O interstitial near the amorphous Al2O3/amorphous InGa3Zn2O8 interface, 4.4 Å inward from interface 1 in amorphous InGa3Zn2O8, bonded to 1 In + 2 O at q = +2 and to 1 Ga + 1 In + 1 Zn at q = -2 by TASK (remark: one site in one model; shallow levels aren't counted; the defect moves or rebonds away from this site; its depth differs with its charge) => stable charge state at the a-InGa3Zn2O8 VBM 0.00 e, stable charge state with the Fermi level at the conduction band minimum of a-InGa3Zn2O8 -2 e
N_O near the a-HfO2/a-InGa3Zn2O8 interface, 1.9 Å deep in the a-HfO2 layer measured from interface 1, bonded to 3 Hf and 1 Zn by HISS (remark: one site in one model; shallow levels aren't counted; includes a wider rearrangement of the stack; a more oxidized form may be more stable) => stable charge state at the a-InGa3Zn2O8 VBM 5 e, stable charge state with the Fermi level at the conduction band minimum of a-InGa3Zn2O8 -1 e